Computed values

When BaCoNiAs2 (space group I-4m2) is calculated with DFT-r2SCAN, the field gradient Vzz (Ba) is -6.68 ×10²¹ V/m², the field gradient's asymmetry (Ba) is 0.01, the quadrupole coupling size (Ba) is 38.1 MHz, the highest NQR line (Ba) is 19.0 MHz, the field gradient Vzz (Co) is -1.93 ×10²¹ V/m² and the field gradient's asymmetry (Co) is 0.01.

We ran r2SCAN+rVV10 on CsBaVS4 (space group Pnma) and found that its field gradient Vzz (Cs) is 3.95 ×10²¹ V/m², its field gradient's asymmetry (Cs) is 0.07, its quadrupole coupling size (Cs) is 0.328 MHz, its highest NQR line (Cs) is 0.070 MHz, its field gradient Vzz (Ba) is -6.53 ×10²¹ V/m² and its field gradient's asymmetry (Ba) is 0.76.

When LiPd2Al4 (space group R-3m) is calculated with DFT-r2SCAN, the field gradient Vzz (Li) is 0.00 ×10²¹ V/m², the field gradient Vzz (Pd) is 1.17 ×10²¹ V/m², the field gradient's asymmetry (Pd) is 0.00, the quadrupole coupling size (Pd) is 18.7 MHz and the highest NQR line (Pd) is 5.62 MHz.

When Pd3Ag4Bi (space group I4/mmm) is calculated with DFT-r2SCAN, the field gradient Vzz (Ag) is 1.44 ×10²¹ V/m², the field gradient's asymmetry (Ag) is 0.42, the field gradient Vzz (Bi) is 24.0 ×10²¹ V/m², the field gradient's asymmetry (Bi) is 0.00, the quadrupole coupling size (Bi) is 244 MHz and the highest NQR line (Bi) is 40.7 MHz.